r²SCAN predicts that an In atom (bonded to 5 O at 2.09 to 2.21 Å) in amorphous InGaZnO4 of low density (5.24 g/cm³) (defect-free, quenched sample 5) (remark: such values missed their lab check, which had only other elements; a learned potential made the glass) has a ¹¹⁵In C_Q of 184 MHz and a quadrupolar asymmetry of 0.76.